{"compound": "4H-SiC", "space_group": "P63mc", "system": "C on Si's site next to N on C's site, 4H polytype, charge +1, Cs symmetry, local vibrational mode: the highest of 3", "method": "DFT (r2SCAN)", "remark": "may lie within the host's longitudinal optical band", "share of the mode's kinetic energy (on the defect's C)": 0.52, "share of the mode's kinetic energy (on a C 1.53 Å from the defect's C, the higher in share of 2 such)": 0.15, "share of the mode's kinetic energy (on a C 1.53 Å from the defect's C, the lower in share of 2 such)": 0.10, "share of the mode's kinetic energy (on a C 1.54 Å from the defect's C)": 0.07, "angle of the motion from the c axis (for the defect's C) [degrees]": 79}
{"compound": "diamond cubic elemental silicon", "system": "H at an interstitial site paired with O at an interstitial site (H_i–O_i), charge +1, Cs symmetry, local vibrational mode: the 2nd highest of 4, shared by the defect's O and H", "method": "DFT (r2SCAN)", "share of the mode's kinetic energy (on the defect's H)": 0.69, "share of the mode's kinetic energy (on the defect's O)": 0.25, "share of the mode's kinetic energy (on a Si 1.58 Å from the defect's H)": 0.03, "share of the mode's kinetic energy (on a Si 1.66 Å from the defect's O)": 0.02, "angle of the motion from a ⟨111⟩ direction (for the defect's H) [degrees]": 24}